Calculated properties

crystal	space group	case	theory	remark	result
intermetallic PtNi2Ga	I-4m2	neutral platinum antisite on the nickel site (site 2 of 2), 32-atom cell, from the pure elements	r2SCAN	-	formation energy 0.23 eV
MnRbO6I	P312	neutral manganese self-interstitial, 27-atom cell	r2SCAN	-	net magnetic moment of the simulation cell (spin only) 16 Bohr magnetons; largest local magnetic moment (spin contribution) 4.524 Bohr magnetons
magnesium cobalt fluoride Mg3CoF8	C2/m	-	LDA	-	largest local magnetic moment (spin contribution) 2.607 Bohr magnetons
barium calcium cadmium arsenide BaCaCdAs2	Cmc21	(100) surface, 6.6 Å film	HISS	-	computed lowest direct bandgap 1.111 eV
intermetallic Hf4Mn	I4/m	-	r2SCAN	-	density of electronic states g(E) within roughly 0.2 eV on either side of the Fermi level 0.846 states/eV per atom
ordered LaNiGe0.5Si0.5	P-6m2	neutral germanium vacancy defect, 24-atom cell, from the pure elements	r2SCAN+rVV10	doubtful: it includes the strain energy of another functional's geometry	formation energy 3.00 eV
Hf5NbFe4	P4/mmm	(110) surface, 4.4 Å film	HSE06	-	E_vac − EF 3.90 eV
titanium carbide Ti8C5	R-3m	silicon atom occupying a carbon lattice site (site 3 of 3), 1 in 10	r2SCAN	-	cell length a 6.212 Å; length of lattice vector c 14.94 Å; average nearest-neighbor distance at the 6-coordinate dopant site 2.315 Å; relative change in volume per atom 3.818 %
ordered Mg0.5Zn0.5Pd	I4/mmm	neutral magnesium vacancy defect, 32-atom cell	r2SCAN	-	density of electronic states g(E) within roughly 0.4 eV on either side of the Fermi level 0.238 states/eV per atom
cobalt vanadium sulfide CoV2S4	C2/m	-	LDA+SOC	-	density of electronic states g(E) within roughly 0.4 eV on either side of the Fermi level 0.643 states/eV per atom
Cu2O	Pn-3m	Ga substituting for Cu, 1 in 16	PBEsol	-	substitutional energy -0.15 eV
intermetallic NbW4Mo(11-20) slab	P3m1	4.5 Å film	HSE06	-	E_vac − EF 4.61 eV